According to r²SCAN, with the LDA for the positron, spinel CdFe2O4 (space group Fd-3m) has a defect-free positron lifetime τ_bulk of 149.7 ps.
According to r²SCAN, with the LDA for the positron, Ag₂Zn₂F₇ (space group Fd3̄m, cubic) has a defect-free positron lifetime τ_bulk of 162.2 ps.
According to r²SCAN, with the LDA for the positron, La₆Ir₃Pt (space group P2₁/m, monoclinic) has a defect-free positron lifetime τ_bulk of 230 ps.
According to r²SCAN, with the LDA for the positron, dicobalt germanide (Co₂Ge) (space group Pnma, orthorhombic) has a defect-free positron lifetime τ_bulk of 97.9 ps.
According to r²SCAN, with the LDA for the positron, Rh2As (space group Pnma) has a defect-free positron lifetime τ_bulk of 111 ps.
According to r²SCAN, with the LDA for the positron, BaZrN₂ (space group P4/nmm, tetragonal) has a defect-free positron lifetime τ_bulk of 175 ps.
According to r²SCAN, with the LDA for the positron, lithium zirconium nitride (Li₂ZrN₂) (space group P3̄m1, trigonal) (vacancy: N) has a defect-free positron lifetime τ_bulk of 158 ps and a probability of finding the positron within 2 Å of the vacant nitrogen site of 15 %.
At the r²SCAN, with the LDA for the positron level, ErPt₂Si₂ (space group I4/mmm, tetragonal) (vacancy: Pt) shows a defect-free positron lifetime τ_bulk of 155 ps.
At the r²SCAN, with the LDA for the positron level, Ti₅P₃ (space group Pnma, orthorhombic) shows a defect-free positron lifetime τ_bulk of 130 ps.
At the r²SCAN, with the LDA for the positron level, Mg₂TaN₃ (space group Cmc2₁, orthorhombic) shows a defect-free positron lifetime τ_bulk of 168 ps.
At the r²SCAN, with the LDA for the positron level, LN-type zinc tin trioxide (vacancy: Zn) shows a defect-free positron lifetime τ_bulk of 148 ps and a probability of finding the positron within 2 Å of the vacant zinc site of 79 %.
According to r²SCAN, with the LDA for the positron, Ba₂Ga₃Ge (space group Fmmm, orthorhombic) (vacancy: Ga2) has a defect-free positron lifetime τ_bulk of 223 ps and a share of the positron within 2 Å of the missing Ga2 of 53 %.
At the r²SCAN, with the LDA for the positron level, orthorhombic palladium monogermanide shows a defect-free positron lifetime τ_bulk of 134 ps.
At the r²SCAN, with the LDA for the positron level, Gd₂Si (space group I4/mcm, tetragonal) shows a defect-free positron lifetime τ_bulk of 187 ps.
At the r²SCAN, with the LDA for the positron level, ScWN3 (space group R3c) shows a defect-free positron lifetime τ_bulk of 143 ps.
According to r²SCAN, with the LDA for the positron, Fe₄Co (space group I4/mmm, tetragonal) has a defect-free positron lifetime τ_bulk of 99.4 ps.